We ran rev-vdW-DF2 on the loss of the acac ligand from Al(acac)I2* yielding AlI2* + acac* on the Al/Ir termination of IrAl(110) (acac: acetylacetonate) (remark: the barrier may be far too high, as the path may not begin at the reactant's lowest pose; DFT didn't follow the whole path) and found that its Al-O distance in the transition state (breaking bond) is 2.32 Å, its magnitude of the transition state's imaginary frequency (rigid slab) is 118 cm-1, its net Bader charge on the adsorbate in the transition state is -0.92 e and its zero-point correction to the forward barrier is -0.03 eV. We ran rev-vdW-DF2 on the reaction Al(hfac)(CH3)2* → Al(CH3)2* + hfac* on Al-terminated θ-CuAl2(001) (hfac: hexafluoroacetylacetonate) and found that its Al-O distance in the transition state (breaking bond) is 3.16 Å, its magnitude of the transition state's imaginary frequency (rigid slab) is 9 cm-1, its net Bader charge on the adsorbate in the transition state is -2.42 e and its zero-point correction to the forward barrier is -0.04 eV. When the reaction AlH(hfac)* → AlH* + hfac* on Ir(111) (hfac: hexafluoroacetylacetonate) is calculated with rev-vdW-DF2, the Al-O distance in the transition state (breaking bond) is 2.76 Å, the magnitude of the transition state's imaginary frequency (rigid slab) is 96 cm-1, the net Bader charge on the adsorbate in the transition state is 0.27 e and the zero-point correction to the forward barrier is -0.04 eV. We ran rev-vdW-DF2 on the reaction Al(CH3CH(CH3)O)(CH3)* → Al(CH3)* + CH3CH(CH3)O* on Al-terminated γ-TiAl(110) and found that its Al-O distance in the transition state (breaking bond) is 2.89 Å, its magnitude of the transition state's imaginary frequency (rigid slab) is 66 cm-1 and its zero-point correction to the forward barrier is -0.02 eV.